When TaNb3Ni16Al4 (space group P-43m) is calculated with r2SCAN (remark: doubtful: the cell and its end members may not have kept one structure), the energy of mixing from NbNi4Al and TaNi4Al in the F-43m structure is -0.246 meV/atom.